rhombohedral Sc₂InGaSe₆ in No. 146 by DFT (LDA) (remark: doubtful: it includes the strain energy of another functional's geometry) → enthalpy of formation -1.03 eV per atom
rhombohedral ZnSiN₂ (zinc silicon nitride) in No. 160 by PET-OMat-S (machine-learned potential) → enthalpy of formation -0.53 eV per atom
RuPdNiSi6 in I4mm by DFT (PBEsol) (remark: doubtful: it includes the strain energy of another functional's geometry) → enthalpy of formation -0.38 eV per atom
Al4TeSeS2 in P3m1 by optB86b-vdW → enthalpy of formation -0.73 eV per atom
trigonal HfTaN₂ in No. 164 by DFT (PBEsol) → enthalpy of formation -1.32 eV per atom
tetragonal PdCoPt₃Ni₃ in No. 115 by revPBE → enthalpy of formation -0.06 eV per atom
WZrSSe3 in P3m1 by DFT (PBE) (remark: doubtful: it includes the strain energy of another functional's geometry) → enthalpy of formation -0.81 eV per atom
MgCdSe2 in P63mc by DFT (PBEsol) (remark: doubtful: it includes the strain energy of another functional's geometry) → enthalpy of formation -0.88 eV per atom
orthorhombic ordered Cd₀.₇₅Zn₀.₂₅O in No. 44 by MACE-MPA-0 (machine-learned potential) → enthalpy of formation -1.19 eV per atom
tetragonal LiCoPO₄ (lithium cobalt phosphate) in No. 82 by rev-vdW-DF2 → enthalpy of formation -1.99 eV per atom
WMoSe4 in Pmma by DFT (LDA) (remark: doubtful: it includes the strain energy of another functional's geometry) → enthalpy of formation -0.66 eV per atom
cubic Ga₄Sb₃N in No. 215 by DFT (r2SCAN) → enthalpy of formation -0.01 eV per atom
hexagonal Mn₄InAlC₂ in No. 187 by PET-OMat-S (machine-learned potential) → enthalpy of formation -0.14 eV per atom
tetragonal Ga₂S₂Te in No. 109 by DFT (LDA) (remark: doubtful: it includes the strain energy of another functional's geometry) → enthalpy of formation -0.59 eV per atom
monoclinic ordered In₀.₂₅Ga₀.₇₅Sb in No. 6 by revPBE (remark: doubtful: it includes the strain energy of another functional's geometry) → enthalpy of formation -0.15 eV per atom
rhombohedral In₃ScO₆ in No. 148, R3̄ ordered phase, 50% dissimilar pairs by SCAN (remark: doubtful: it includes the strain energy of another functional's geometry) → enthalpy of formation -2.35 eV per atom
orthorhombic ReMoO₆ in No. 25 by DFT (PBEsol) → enthalpy of formation -1.83 eV per atom
trigonal Pb₂CoSe₂Te in No. 156 by DFT (PBE) (remark: doubtful: it includes the strain energy of another functional's geometry) → enthalpy of formation -0.22 eV per atom
orthorhombic Hf₂MoWSi₈ in No. 21 by MACE-MPA-0 (machine-learned potential) → enthalpy of formation -0.36 eV per atom
tetragonal YSiGeNbS₈ in No. 119 by DFT (r2SCAN) → enthalpy of formation -0.96 eV per atom
rhombohedral Hf₅CN₄ in No. 166 by PET-MAD-S 1.6 (machine-learned potential) → enthalpy of formation -1.78 eV per atom
RbKZn2F6 in Fm-3m by MS2 (remark: doubtful: it includes the strain energy of another functional's geometry) → enthalpy of formation -2.45 eV per atom
triclinic Na₂BiSbO₄ in No. 1 by LAK (remark: doubtful: it includes the strain energy of another functional's geometry) → enthalpy of formation -1.63 eV per atom
orthorhombic ordered In₀.₅Ga₀.₅O in No. 65 by SevenNet-l3i5 (machine-learned potential) → enthalpy of formation -1.32 eV per atom
hexagonal InBC in No. 187 by DFT (PBE) → enthalpy of formation 0.43 eV per atom
cubic CaSrCrBiSe₆ in No. 216 by DFT (PBE) → enthalpy of formation -0.60 eV per atom
orthorhombic InGa₂N₃ in No. 44 by DFT (PBE) → enthalpy of formation -0.24 eV per atom
hexagonal NbGaP in No. 189 by MACE-MPA-0 (machine-learned potential) → enthalpy of formation -0.43 eV per atom
tetragonal NbWC in No. 129 by MACE-MPA-0 (machine-learned potential) → enthalpy of formation -0.32 eV per atom
Ag6Al5GaO12 in P-31m by RPBE (remark: doubtful: it includes the strain energy of another functional's geometry) → enthalpy of formation -1.63 eV per atom
hexagonal LiNbNCl in No. 187 by MACE-MPA-0 (machine-learned potential) → enthalpy of formation -0.84 eV per atom
NiAg in R-3m by SevenNet-0 (machine-learned potential) → enthalpy of formation 0.27 eV per atom